First-principles data

Calculations on the Mg₂Zn₂Al(100) surface [#127] (thickness t = 13.2 Å) with HSEsol yield a density of states within about 0.2 eV of the Fermi level of 0.361 states/eV per atom. With r2SCAN+SOC, we obtain for HfPdCu [I4mm] a density of states within about 0.2 eV of the Fermi level of 0.357 states/eV per atom and a mean Fermi velocity of 5.342 10⁵ m/s.